Calculated properties

With DD-RSH-CAM, we obtain for a substitutional arsenic impurity at the oxygen site (As_O) in ordered Hf₀.₅Zr₀.₅O₂ (P1̄, triclinic) (chemically ordered alloy, 2i lattice site, neighbour shell of 1 Hf, 2 Zr and 1 O with mean radius 2.20 Å) (remark: an unsure finite-size correction; this method missed its lab check) a (5+/3+) charge transition level above the VBM of 2.68 eV and a (5+/3+) charge transition level below the CBM of 3.84 eV.

Calculations on a surface O atom (bonded to Si, and to Zr of the adsorbate; 0.1 Å below the adsorbate-free surface's top heavy atom) beside reacted Zr(NEtMe)4 (turned into C12H34N4Zr (with H2 from the slab, on O)) on silanol-terminated SiO₂ (α-cristobalite, (101) face) with 4.9 single ≡Si–OH sites per nm² (at a coverage of 0.61/nm²) with r2SCAN on r2SCAN+rVV10 geometries (remark: other products may be lower) yield a Bader effective charge of oxygen in the ground state of -1.49 e and a final-state Bader charge of O, including the core-hole charge of -0.85 e.

With PBE0-D3(BJ)//ωB97X-D3(BJ), we obtain for the gas-phase ion-pair formation e⁻ + GaCl3(OH2) → GaCl2(OH2)⁺ + Cl⁻ + e⁻ (remark: not checked against measurements) a 0 K thermochemical limit for the reaction of 7.75 eV.

Calculations on HF attack on Ge(OH)₃-Cl with Ge–Cl cleavage in water (plus 3 explicit H2O, etchant conc. 1 M, proceeding associatively) with ωB97M-V/SMD//B3LYP-D4 (remark: this method missed its lab check; the change with temperature is unreliable) yield a largest free energy barrier at 80 °C measured from the reactants or any preceding minimum of 43.8 kJ/mol and a base-10 logarithm of the per-bond Eyring rate in s⁻¹ at 80 °C and an etchant concentration of 1 mol L⁻¹ of 6.4.

Calculations on a substitutional nitrogen impurity (N_O) in amorphous In-Ga-Zn-O of composition In:Ga:Zn = 5:1:6 (mean value over the sites) with r²SCAN (remark: a learned potential made the glass; not checked against measurements, and a related check on crystals missed) yield an energy of reaction of ½N₂ with the oxygen vacancy of charge 0 to give a filled site of charge -1 (Fermi level at the bottom of the conduction band, negative if energetically favourable) of 1.27 eV and an energy of reaction of ½N₂ with the oxygen vacancy of charge +2 to give a filled site of charge -1 (Fermi level at the bottom of the conduction band, negative if energetically favourable) of 1.83 eV.

Calculations on the reaction PH2C(CH3)3(g) → PHC(CH3)3* + H* (dissociative adsorption; PHC(CH3)3 goes to the Ga atom and H to the As atom) at a threefold atom at the trench's edge and the dimer atom that it bears (bare Ga and bare As) on GaAs(001)-β2(2×4), clean (2.55 nm² surface cell) with rev-vdW-DF2//r2SCAN+rVV10 (remark: r2SCAN+rVV10 missed its lab check on barriers) yield a transition-state energy relative to the adsorbed state of 1.26 eV, an ETS relative to separated reactants of 0.12 eV and an energy barrier of the reverse step of 0.61 eV.

Calculations on the aluminum–niobium complex (Al_Sn–Nb_Sn) in tetragonal rutile stannic oxide (charge 0, atom: Al with 6 O at 1.91 to 2.09 Å, part of the defect) with r²SCAN yield a ground-state partial charge on aluminum from Bader analysis of 2.53 e.

With r²SCAN, we obtain for a free-standing (110) slab, 0.67 nm thick, of molybdenum (Im3̄m, cubic) (slab of 3 atomic layers, ordered H adlayer (7.1 atoms/nm²) on the top surface, 300 K, transport along [11̄1̄]) (remark: not checked against measurements) a Sharvin conductance per unit width of 11.5 G₀/nm, an area-normalized ballistic conductance of 1.33 ×10¹⁵ S/m², a ballistic conductance per unit area normalised by its bulk value of 1.10, a σ/σ_bulk (same constant τ) of 0.725 and a ballistic conductance relative to the clean film along the same crystal direction of 0.852.